Simulation summary

monoclinic Tl2ZrBr6 (C2/m), (110) face, 11.9 Å film; optB88-vdW (remark: doubtful: the cells may differ in a second way, such as a distortion that only some of them made, so their differences needn't come from the stated change); VBM depth below vacuum 6.93 eV
Nb3Se2 (I4/mmm); rVV10; cell volume per atom 20.2 Å^3/atom
trigonal Nb10Si7 (P-31m); HSEsol; density of states within about 0.4 eV of the Fermi energy 0.393 states/eV per atom
ThSnI6 (P-31c), Sc substituting for Th, 1 in 4; r2SCAN; a 7.582 Å; cell length c 14.00 Å; average bond length at the dopant site (6 nearest neighbors) 2.903 Å; volumetric strain based on volume per atom -3.843 %
ZrTa2WC4, (11-20) film, about 8 Å thick, with Nb for the outermost Ta; PBEsol; theoretical band gap Eg 0.00 eV
monoclinic Pt2Cu4Al (Cm); LDA; density of states within about 0.4 eV of the Fermi energy 0.391 states/eV per atom
rhombohedral Ag6TeO6 (silver orthotellurate) (R-3), (11-20) face, 10.3 Å film; HSE06; VBM depth below vacuum 5.72 eV
monoclinic Al3BNP3 (Cm), (010) face, 3.5 Å film; HSE06; EA 3.26 eV
cubic NaSrAs (F-43m); r2SCAN; conduction-band effective mass 0.20 m₀
orthorhombic SiTe (silicon monotelluride) (Cmc2_1), sheet, 3 layers; HSE06+D3; theoretical band gap Eg 1.10 eV [experimental value: bulk SiTe (amorphous): optical gap 1.24 eV (mobility edge to mobility edge transition, pump-probe reflectivity)]
monoclinic Zr2Ti3RuN6 (C2/m), (010) face, 9.2 Å film; r²SCAN+D3(BJ); density of states within about 0.2 eV of the Fermi energy 0.610 states/eV per atom
BaMn2As2O (P4/mmm), neutral H interstitial, 24-atom cell, from the pure elements; HSE06 (remark: doubtful: it includes the strain energy of another functional's geometry); formation energy E_f 1.38 eV
cubic perovskite BaMoO3 (Pm-3m), substitutional Ce on the Ba site (Ce_Ba), 25% Ce; r2SCAN; density of states within about 0.4 eV of the Fermi energy 0.654 states/eV per atom; spin polarization near the Fermi level -14.95 %; largest atomic spin magnetic moment 1.058 μB
tetragonal CaRu2P2 (I4/mmm), neutral interstitial C (C_i), 25-atom cell; optB88-vdW; density of states within about 0.4 eV of the Fermi energy 0.338 states/eV per atom
monoclinic Hg3Zn2Se5 (Cm), neutral Hg-on-Se antisite (Hg_Se) (site 4 of 5), 30-atom cell, from the pure elements; rev-vdW-DF2 (remark: doubtful: it includes the strain energy of another functional's geometry); formation energy E_f 1.29 eV
trigonal Zr2CuZn6 (P-3m1), (0001) face, 11.0 Å film; r²SCAN+SOC; density of states within about 0.2 eV of the Fermi energy 0.807 states/eV per atom
orthorhombic Cd4ZnSTe4 (Imm2), (100) face, 4.4 Å film; PBEsol; surface energy per unit area 0.25 J m⁻²
ilmenite NiTiO3 (R-3); SCAN (remark: not the ground state); largest atomic spin magnetic moment 1.657 μB [experimental value: ordered moment 2.3 μB (for Ni, neutron diffraction)]
rhombohedral Mg4Zn3O7 (R3), neutral O-site vacancy (V_O) (site 2 of 3), 28-atom cell; PBEsol; theoretical largest energy gap near the Fermi level 2.507 eV; theoretical electronic gap between occupied and empty levels 2.507 eV
monoclinic RhPt8Al2 (C2/m), (001) face, 11.8 Å film; WC; work function φ 4.82 eV
MgZn5S3Te3 (P3m1), P substituting for S (next to 4 Zn), 1 in 9; r2SCAN; a 4.084 Å; cell length c 20.32 Å; average bond length at the dopant site (4 nearest neighbors) 2.333 Å; volumetric strain based on volume per atom 0.012 %
rhombohedral NiB2VO6 (R-3), substitutional Cr on the Ni site (Cr_Ni), 1 in 4; HSE12s (remark: not the ground state); net spin magnetic moment per cell 14 μB; largest atomic spin magnetic moment 2.671 μB
tetragonal Cu4Ge (P4/nbm); LDA (VWN); theoretical band gap Eg 0.00 eV
monoclinic Bi3SbSe3Te3 (Cm), substitutional Hf on the Bi site (Hf_Bi) (site 2 of 3), 1 in 9; LDA; theoretical largest energy gap near the Fermi level 0.324 eV; theoretical electronic gap between occupied and empty levels 0.000 eV
triclinic GaAl3B4CN7 (P1), far pair; r2SCAN (remark: doubtful: the cells may differ in a second way, such as a distortion that only some of them made, so their differences needn't come from the stated change); pair association energy (negative favors association) -2.048 eV
rhombohedral CdHgO2 (R-3m), (11-20) face, 3.5 Å film; HSE06; EA 3.81 eV
orthorhombic Hf3V3Ag4 (Amm2); r2SCAN; density of states within about 0.4 eV of the Fermi energy 0.901 states/eV per atom
Pd2AgCu3, (101) film, about 8 Å thick ({310} on the underlying cubic axes), with Ni for the outermost Cu; r2SCAN; density of states within about 0.2 eV of the Fermi energy 0.374 states/eV per atom; spin polarization near the Fermi level -24.99 %; largest atomic spin magnetic moment 1.086 μB
cubic VCrMnGe (F-43m); MACE-MPA-0 (machine-learned potential); cell volume per atom 12.3 Å^3/atom
orthorhombic PdSnS (Pca2_1); r2SCAN; θD^el 325.4 K
Mo2S3Te (P2/m), sheet, 1 layer; HSE06+D3; cleaving energy 0.35 J m⁻²
orthorhombic WPt2Ge3 (Pmc2_1), neutral Pt-on-Ge antisite (Pt_Ge) (next to 2 Pt and 4 W), 24-atom cell, from the pure elements; HSE06 (remark: doubtful: it includes the strain energy of another functional's geometry); formation energy E_f 1.68 eV